Computed values

first intermediate in the aqueous cleavage of the Ge-O bond of GeH(GeH3)2-OH (a cluster model of germanium) by F⁻, 3 further explicit waters, etchant at 1 mol/L, associative path; at this point: adduct; ωB97M-V/SMD//B3LYP-D4; Ge(central)–O(leaving) Wiberg index: 0.56; q_IAO(central Ge): 0.59 e; IAO charge on the leaving O: -0.90 e; Wiberg index of the Ge–F bond just formed: 0.20
β-Si₃N₄(0001) (6.0 NH₂/nm², 6.0 NH/nm²), C atom (bonded to 3 H and C; one of 3 alike) of intact adsorbed GaEt3, surface coverage 0.67 nm⁻²; HSE06 ΔSCF on r2SCAN+rVV10 geometries (remark: not checked against measurements); C 1s core-level shift (CLS) referenced to the C atom with 3 H and one C as neighbors in an isolated GaEt3 molecule: -1.89 eV
gaseous GeHMeCl⁻, singlet, anion of: chlorohydrido(methyl)germanium; ωB97X-D3(BJ); Hirshfeld charge on Ge: -0.15 e; Hirshfeld charge of the monatomic H ligand on the Ge center: -0.16 e; charge on the methyl ligand from Hirshfeld population analysis: -0.28 e; Hirshfeld charge on Cl: -0.41 e
HfF₄(100) + 1 HfF₄ unit, reaction Hf* + 4 F* + H2(g) → HfHF3(g) + HF(g) at the added Hf atom (originally bonded to 6 F), surface unit cell of 1.52 nm²; ωB97M-V//r2SCAN+rVV10 (remark: r2SCAN+rVV10 missed its lab check on which materials etch); total reaction energy per atom removed: 4.16 eV
Si(111), with one H on each top Si atom, etch step F2(g) → F (on its neighbour Si and a further Si) + F (on the site's own Si), with the surface's Si-Si parted (the first reaction of F2 near the Si-Si back bond of (*Si)3SiH), 1.15 nm² cell; r2SCAN+rVV10; reaction ZPE change, ΔZPE_rxn (product minus separated reactants): 0.06 eV
a single Pd adatom on Ni(111); transition-state theory on r2SCAN+rVV10 with RPBE's prefactor (remark: this method missed its lab check on barriers; only a scale, as the barrier is under 3 kT); hop frequency per pathway in the easiest direction at 100 °C: 8e+10 s⁻¹; hop frequency per pathway in the easiest direction at 250 °C: 1.9e+11 s⁻¹; hop frequency per pathway in the easiest direction at 400 °C: 3e+11 s⁻¹
barium-doped Hf₀.₅Zr₀.₅O₂ in the polar Pca2_1 phase, Ba on 3.12% of cation sites with compensating V_O on 1.56% of O sites, stress-free boundary conditions, one quasirandom Zr₁₆Hf₁₅BaO₆₃ simulation cell, whole-cell polarization switching that swaps polar and spacer layers; r²SCAN (remark: the same calculation in r2SCAN+rVV10 missed its lab check; real films switch at far lower fields); intrinsic switching field from the maximum slope of the energy path, forward: 11.5 MV/cm; intrinsic coercive field from the maximum slope of the switching path, backward: 10.5 MV/cm
m-hafnia, substitutional F impurity at the O site next to H in an interstitial position, O site in a shell of 3 Hf, mean radius 2.08 Å, charge states +1 and 0 with net moments of 1 μB and 0 μB respectively, the +1 state being metastable; HSE (remark: one charge is never the lowest (negative U); the host also self-traps holes; such energies were too low in their lab check); Eem for hole capture at q = 0 (vertical, if radiative): 0.51 eV; E_opt (vertical), hole photoionization to the valence band from charge +1: 4.48 eV
Si dangling bond (backed by one Ge, one O and one Si) with added OH near the interface of HfO2/SiO2 on Si0.75Ge0.25(001) strained to Si, 0.6 Å beneath interface 1 in Si₀.₇₅Ge₀.₂₅, upper (001) Si₀.₇₅Ge₀.₂₅–SiO₂ interface; HISS (remark: one site in one model; shallow levels aren't counted; a lower structure may be missing); thermodynamically stable charge state for all Fermi levels in the Si₀.₇₅Ge₀.₂₅ gap: 0.00 e
one Pb atom on free-standing monolayer 1H-MoS2 with one S vacancy in the upper face, where it lands from below; r2SCAN+rVV10; Bader charge of Pb: 1.05 e; Hirshfeld-partitioned spin magnetization on Pb: 0.01 μB; total magnetic moment: 2 μB; nearest-neighbor Pb–S distance: 2.66 Å; nearest-neighbor Pb–Mo distance: 3.34 Å
gas-phase dissociation i-C3F7I⁺ → CF3CFICF2⁺ + F, parent molecule: heptafluoro-2-iodopropane; ωB97M-V//ωB97X-D3(BJ) (remark: not checked against measurements); 0 K dissociation energy: 3.31 eV
Ru₂B₃ [P6₃/mmc, #194]; r2SCAN with spin–orbit coupling + Boltzmann transport (remark: the same calculation in r2SCAN missed its lab check); electron mean free path λ along a at 295 K, from the ρλ product and the phonon-limited resistivity: 30.7 nm; electron mean free path λ along c at 295 K, from the ρλ product and the phonon-limited resistivity: 23.1 nm; current-weighted average electronic mean free path in the a direction at 295 K: 33.9 nm; λe along c (current-weighted, T = 295 K): 25.4 nm
clean NiSi(010) (Pnma setting, b the shortest axis), C atom (bonded to 3 H and C; 3.0 Å above the adsorbate-free surface's top heavy atom; one of 2 alike) of intact adsorbed AlEt3, surface coverage 0.89 nm⁻²; r2SCAN on r2SCAN+rVV10 geometries (remark: the thin slab distorts; the surface is metastable, as it has a lower form; at best metastable, as a reacted form is lower); Bader charge on C in the ground state: 0.01 e; Bader charge of C with the core hole (hole charge included): -1.10 e; Bader electrons gained by the adsorbate upon core-hole creation (overestimates the charge transfer): 0.43; spread of initial-state C 1s binding-energy shifts over like sites (maximum minus minimum): 0.31 eV
reaction Sc(acac)3(g) + 3 [AlH(CH3)2]2(g) → Al3Sc(s) + 3 Al(acac)(CH3)2(g) + 6 CH4(g), acac: acetylacetonate; rev-vdW-DF2 (remark: this method missed its lab check, putting depositions too far uphill); ZPE-uncorrected reaction energy (electronic energies only): -4.07 eV; Gibbs reaction energy at 200 °C, all gases at 1 bar each: -6.29 eV; Gibbs reaction energy at 300 °C, all gases at 1 bar each: -6.81 eV; Gibbs reaction energy at 400 °C, all gases at 1 bar each: -7.32 eV
pristine AlN(10-10), surface N atom (bonded to 3 Al, and to C of the adsorbate; level with the adsorbate-free surface's top heavy atom) beside intact adsorbed HCOOH, surface coverage 1.08 nm⁻²; r2SCAN+rVV10 (remark: at best metastable, as a reacted form is lower); d_min(N–Al): 1.86 Å; length of the longest nitrogen–aluminum bond: 1.92 Å; N–C bond length to the adsorbate: 1.50 Å
4H-silicon carbide, substitutional Ca impurity at the Si site, Si(k) site, total magnetization 2 μ_B (q = 0) and 1 μ_B (q = -1); HISS (remark: the spin is unsure; from an extrapolated curve; such barriers missed their lab check, and real ones can be far lower); classical barrier for electron capture at charge state 0 (configuration-coordinate diagram): 1.60 eV; height of the crossing point above the initial-state minimum in the configuration coordinate diagram, hole capture at q = -1: 0.45 eV
AlEt3 adsorbed on Si0.5Ge0.5(100), with OH on each dimer's Si and H on its Ge, on alternate sides of the row, coverage 0.82 per nm², reacted: split into AlC4H11O (with OH from the surface, unbound) and C2H5 (on Si), 1 Al-C bond opened; HSE06-D3//r2SCAN+rVV10 (remark: not checked against measurements; one random arrangement of the alloy; counts from the monomer, though the vapour can be largely dimers; other products may be lower); reactive adsorption energy relative to the gas-phase molecule (negative = exothermic): -1.78 eV
GaAs [F-43m], S on As's site at the Ga core of the perfect 60° dislocation, Burgers vector 1/2⟨110⟩, line along ⟨110⟩, glide plane (111), core structure: glide set, with a 5/7 ring and a single period, one defect per 16.0 Å of line; HSE06 on r2SCAN geometries (remark: the same calculation in r2SCAN missed its lab check in Si; includes the potential of a charged line, which depends on the cell); binding energy to the dislocation (positive = attractive) at a Fermi level 0.17 eV above the VBM: 0.38 eV; binding energy to the dislocation (positive = attractive) at a Fermi level 1.08 eV above the VBM: 0.96 eV
self-standing CeO₂(100) film of 6 cationic layers derived from the bulk Fm-3m fluorite structure, with 4 adsorbed H₂O per face in a 29 Å² surface unit cell; HSE06 on r2SCAN+rVV10 geometries (remark: not checked against measurements); energy relative to the bulk cubic (fluorite, Fm-3m) phase and free H2O at 0 K: -164.8 meV per cation
Cr3Si-type triniobium aluminide; HSE (remark: not checked against measurements; the lattice has imaginary phonons at 295 K in one or more functionals; this method has a lower state, which isn't used); resistivity–mean free path product, constant-λ approximation: 7.52 ×10⁻¹⁶ Ω m²
GaN (gallium(III) nitride), substitutional Pb impurity at the Ga site, total magnetization (μB): 0 for q = +1, 1 for q = 0; r²SCAN; mass-weighted atomic displacement between the relaxed +1 and 0 charge states: 1.08 amu^½ Å; largest atom displacement on changing charge state, +1/0: 0.13 Å
a-InGaZnO (In:Ga:Zn = 2:2:1), O atom (bonded to 2 In and 1 Ga at 1.86 to 2.13 Å), defect-free, melt-quenched sample 7; r2SCAN with semicore states (remark: such values missed their lab check; a learned potential made the glass); electric quadrupole coupling constant C_Q of the O-17 nucleus: 5.84 MHz
gas-phase dissociation WO2(NMe2)2 → WO(NMe2)2 + O; r2SCAN-D4//ωB97X-D3(BJ) (remark: not checked against measurements); bond strength (BDE, 0 K): 7.44 eV
gas-phase dissociation Al(tBu)Cl2⁻ → AlCl2⁻ + tBu; ωB97M-V//ωB97X-D3(BJ) (remark: not checked against measurements); 0 K dissociation energy: 1.52 eV
amorphous organosilicate dielectric (SiCOH) with a CH₂ bridge fraction of 0.25 (model composition Si₃₂C₁₆O₄₈H₃₂), one H2 molecule, most stable site in a single supercell, center 2.77 Å from the nearest unperturbed host atom, shortest guest–host distance d(H–H) = 2.72 Å; PBE0-D3(BJ) on r2SCAN+rVV10 geometries (remark: not checked against measurements; the glass is a bond-switching model); binding energy of the dissolved species in the host (free gas as zero, negative if bound): -0.15 eV
C at the coincidence-site interface joining Rh(111) to TiN(001), interfacial solute density of one atom per 1.00 nm², 16:11 surface cells in coincidence at 4.3°, TiN side strained by 2.4% and -0.8%; GGA-PBEsol (remark: the same calculation in r2SCAN missed its lab check; an idealized interface, with no sites tried inside the TiN); Δ(2γ_int) per solute atom in the Rice-Wang model, solute on the Rh fracture surface (negative = embrittling): 0.00 eV
monoclinic (P21/c) HfO2 with Sn on 6.25% of the cation sites, stress-free, one quasi-random Hf30Sn2O64 cell; r2SCAN+rVV10 (remark: not checked against measurements); bulk modulus K (VRH): 188 GPa; GH: 100 GPa
cyclic adsorbate cyclo[C(CH₂CH₃)CH₂CH₂CH₂CH₂CH] on a Mo(111) slab; detailed balance with unit sticking on r2SCAN+rVV10//rev-vdW-DF2 (remark: the same calculation in rev-vdW-DF2 missed its lab check on binding energies); common logarithm of the desorption rate coefficient k_des in s⁻¹ at 200 °C: -0.9; common logarithm of the desorption rate coefficient k_des in s⁻¹ at 300 °C: 2.5; common logarithm of the desorption rate coefficient k_des in s⁻¹ at 400 °C: 4.9
regular Zn-O bonding site near the all-amorphous interface of Al₂O₃ on InGa₃Zn₂O₈, 1.6 Å into the amorphous InGa3Zn2O8 from interface 1, total charge 0, reaction: Zn-O + H2O → Zn-OH + H-O; HISS (remark: one path at one site in one model; the bonds that change differ from those named; not checked against measurements); activation energy of the forward reaction: 0.96 eV; Ea,rev: 0.58 eV; reaction energy ΔEr (EFS − EIS): 0.38 eV
sublimation 1/2 Ti2(C6H12O2)2(dmae)4(s) → TiC14H32N2O4(g) (C6H12O2 has SMILES CC(C)([O-])C(C)(C)[O-]), molecular crystal, space group P-1, Z = 1 in the primitive cell; rev-vdW-DF2 (remark: this method missed its lab check on differences between like compounds; this functional's sublimation energies depend on the pseudopotentials); static energy of sublimation ΔE_sub, phonons and molecular vibrations excluded: 117.8 kJ mol⁻¹; approximate solid-to-gas enthalpy change at 298 K (static energy change − 2RT): 112.8 kJ mol⁻¹
dissociative electron attachment to gas-phase GeCl₂I yielding Cl⁻ and GeClI; ωB97M-V//ωB97X-D3(BJ) (remark: not checked against measurements); reaction threshold energy from thermochemistry at 0 K: -1.52 eV
gas-phase ion-pair formation e⁻ + AlH2Et → AlHEt⁺ + H⁻ + e⁻; ωB97M-V//ωB97X-D3(BJ) (remark: not checked against measurements); reaction threshold energy from thermochemistry at 0 K: 9.27 eV